{"formula": "cubic MgZrCo2", "sg": "Fm-3m, no. 225", "case": "neutral Mg on the Zr site (Mg_Zr), 32 atoms per supercell", "xc": "r²SCAN", "density of states within about 0.4 eV of the Fermi level [states/eV per atom]": 0.454}
{"formula": "hexagonal NbSe2", "sg": "P-6m2, no. 187", "case": "Pb on the Nb site (Pb_Nb) (site 3 of 3), 1/12 substitution", "xc": "rVV10", "density of states within about 0.4 eV of the Fermi level [states/eV per atom]": 0.718}
{"formula": "hexagonal FePdNi6", "sg": "P-6m2, no. 187", "case": "neutral Ni vacancy defect (Vac_Ni) (site 1 of 2), 24 atoms per supercell", "xc": "HISS", "remark": "doubtful: the cells may be in different spin or electronic states, so their differences needn't come from the stated change", "density of states within about 0.4 eV of the Fermi level [states/eV per atom]": 0.211, "spin polarisation near the Fermi level [%]": -12.08, "net spin moment of the cell [μB]": 25.13}
{"formula": "tetragonal Ba7Bi3O2", "sg": "I4/mmm, no. 139", "case": "neutral interstitial N atom (N_i), 24 atoms per supercell", "xc": "r2SCAN+SOC", "density of states within about 0.4 eV of the Fermi level [states/eV per atom]": 0.330}
{"formula": "V2RhC", "sg": "P63/mmc", "case": "neutral V vacancy, 32-atom cell", "xc": "HISS", "density of states within about 0.4 eV of the Fermi level [states/eV per atom]": 0.523}
{"formula": "TaTi7N4", "sg": "Immm", "case": "close pair", "xc": "HSE", "density of states within about 0.4 eV of the Fermi level [states/eV per atom]": 0.350}
{"formula": "monoclinic Al4Zr2C5", "sg": "C2/m, no. 12", "xc": "mBEEF", "density of states within about 0.4 eV of the Fermi level [states/eV per atom]": 0.150}
{"formula": "Ti2AlN MAX phase", "xc": "HISS", "density of states within about 0.4 eV of the Fermi level [states/eV per atom]": 0.320}
{"formula": "trigonal TaWMo2N4", "sg": "P-3m1, no. 164", "case": "neutral Ta vacancy defect (Vac_Ta), 32 atoms per supercell", "xc": "r²SCAN", "density of states within about 0.4 eV of the Fermi level [states/eV per atom]": 0.367}
{"formula": "rhombohedral InCr3VTe8", "sg": "R3m, no. 160", "case": "neutral Cr on the Te site (Cr_Te) (next to 2 Cr and 1 V), 26 atoms per supercell", "xc": "GGA-PBEsol", "density of states within about 0.4 eV of the Fermi level [states/eV per atom]": 0.405, "spin polarisation near the Fermi level [%]": 61.42, "net spin moment of the cell [μB]": 27.46, "largest spin moment on one atom [μB]": 4.043}
{"formula": "cubic FePd7", "sg": "Fm-3m, no. 225", "case": "neutral Pd vacancy defect (Vac_Pd) (next to 2 Fe and 10 Pd), 32 atoms per supercell", "xc": "HSE12s", "density of states within about 0.4 eV of the Fermi level [states/eV per atom]": 0.468, "spin polarisation near the Fermi level [%]": -67.44, "net spin moment of the cell [μB]": 24.41, "largest spin moment on one atom [μB]": 4.057}
{"formula": "triclinic Ag5In4", "sg": "P-1, no. 2", "case": "neutral Ag vacancy defect (Vac_Ag) (next to 6 Ag and 6 In), 36 atoms per supercell", "xc": "LDA", "density of states within about 0.4 eV of the Fermi level [states/eV per atom]": 0.342}
{"formula": "orthorhombic TiRhAs", "sg": "Pnma, no. 62", "case": "Hf on the Ti site (Hf_Ti), 1/8 substitution", "xc": "r2SCAN+rVV10", "remark": "doubtful: the average over energy may be far from the value at the Fermi level itself, and can even change the other way", "density of states within about 0.4 eV of the Fermi level [states/eV per atom]": 0.388}
{"formula": "hexagonal SrCuGe", "sg": "P63/mmc, no. 194", "case": "neutral interstitial Sr (Sr_i), 24 atoms per supercell", "xc": "GGA-PBEsol", "density of states within about 0.4 eV of the Fermi level [states/eV per atom]": 0.475}
{"formula": "In6P2As3Sb", "sg": "P2/m", "xc": "HSE12", "density of states within about 0.4 eV of the Fermi level [states/eV per atom]": 0.361}
{"formula": "tetragonal CoAl4", "sg": "I4/mmm, no. 139", "case": "neutral interstitial C atom (C_i), 25 atoms per supercell", "xc": "r²SCAN", "density of states within about 0.4 eV of the Fermi level [states/eV per atom]": 0.371}
{"formula": "cubic Rh2NiAl", "sg": "Fm-3m, no. 225", "case": "Au on the Ni site (Au_Ni), 1/8 substitution", "xc": "r²SCAN", "density of states within about 0.4 eV of the Fermi level [states/eV per atom]": 0.602, "spin polarisation near the Fermi level [%]": -56.45, "net spin moment of the cell [μB]": 15.15, "largest spin moment on one atom [μB]": 1.166}
{"formula": "tetragonal Zr5Zn", "sg": "P4/mmm, no. 123", "case": "In on the Zn site (In_Zn), 25% In doping", "xc": "GGA-PBEsol", "density of states within about 0.4 eV of the Fermi level [states/eV per atom]": 1.126}
{"formula": "hexagonal BaAuP", "sg": "P63/mmc, no. 194", "case": "Sn on the P site (Sn_P), 25% Sn doping", "xc": "r2SCAN+SOC", "density of states within about 0.4 eV of the Fermi level [states/eV per atom]": 0.242}
{"formula": "tetragonal Y4ZnSe3", "sg": "I4/mmm, no. 139", "case": "neutral Zn vacancy defect (Vac_Zn), 32 atoms per supercell", "xc": "HSE", "density of states within about 0.4 eV of the Fermi level [states/eV per atom]": 0.358}
{"formula": "monoclinic Zr5N5O2", "sg": "C2/m, no. 12", "case": "neutral interstitial C atom (C_i), 36 atoms per supercell", "xc": "GGA-PBEsol", "density of states within about 0.4 eV of the Fermi level [states/eV per atom]": 0.093}
{"formula": "tetragonal CaPd2Au4", "sg": "I4/mmm, no. 139", "xc": "r2SCAN+SOC", "density of states within about 0.4 eV of the Fermi level [states/eV per atom]": 0.355}
{"formula": "orthorhombic Ag9Cu", "sg": "Pmmm, no. 47", "case": "neutral interstitial B atom (B_i), 40 atoms per supercell", "xc": "N12", "density of states within about 0.4 eV of the Fermi level [states/eV per atom]": 0.270}
{"formula": "tetragonal La2Rh4AlGe3", "sg": "P-4m2, no. 115", "xc": "r²SCAN", "density of states within about 0.4 eV of the Fermi level [states/eV per atom]": 0.605}